Crystal, Symmetry, System, Functional, Result
CuPt-ordered GaAlAs2, -, "(11-20) slab, 12.1 Å slab", PBE+D3, ionisation energy 5.12 eV
Hf3TiN4, R-3m, -, DFT (PBE), mean density of states in a window of roughly ±0.4 eV centred on E_F 0.341 states/eV per atom
Mo2Ta2S7Se, P3m1, "neutral Mo vacancy (site 1 of 2), 36-atom cell, from the pure elements", PBE+D3(BJ), ΔE_f 6.24 eV
FeAlF5, Immm, "(100) slab, 5.4 Å slab", vdW-DF-C09, ionisation energy 4.72 eV
rocksalt yttrium bismuthide, -, "(110) slab, 13.2 Å slab", r2SCAN meta-GGA, mean density of states in a window of roughly ±0.2 eV centred on E_F 0.189 states/eV per atom
Nb3TiO8, Cmmm, "(010) surface, 3.5 Å film", PW91, mean density of states in a window of roughly ±0.2 eV centred on E_F 0.627 states/eV per atom
Ba2HfPbO6, P4/mmm, "nickel atom occupying a lead lattice site, 1 in every 4 substituted", DFT (PBEsol), unit-cell parameter a 5.868 Å; c 4.184 Å; ⟨d⟩ from the doped site to its 6 NNs 1.955 Å; relative change in volume per atom -3.696 %
4H-germanium, -, "(0001) slab, H-capped slab of thickness 13.3 Å", DFT-LDA, ionisation energy 3.86 eV
zabuyelite (lithium carbonate), C2/c, "(001) slab, 5.8 Å slab", r2SCAN meta-GGA, ionisation energy 6.32 eV
CaZnCd2O4, P-42m, -, r2SCAN meta-GGA, calculated bandgap 1.21 eV
Hf3Ti2NbN6, Pm, "neutral hafnium monovacancy (site 3 of 3), 24-site supercell, all Δμ = 0 relative to the elemental phases", DFT (PBE), ΔE_f 3.35 eV
TiMoCN, P3m1, "vanadium atom occupying a molybdenum lattice site, 1 in every 9 substituted", PET-OMat-S (machine-learned potential), substitutional energy -0.67 eV